DFT results

formula & symmetry & case & method & result \\
\hline
tetragonal MnCoNi6 & P4/mmm, #123 & (001) biaxial strain, ε = +4.5% & MEAM (force field) & atomic volume 12 Å3/atom \\
tetragonal YTiSi & P4/nmm, #129 & - & GGA-PBEsol & E_form -0.7 eV per atom \\